Within LDA, ilmenite CdSnO3 (space group R-3) (-0.75% uniaxial strain along [11-20]) is found to have a volume of 12.8 Å³ per atom.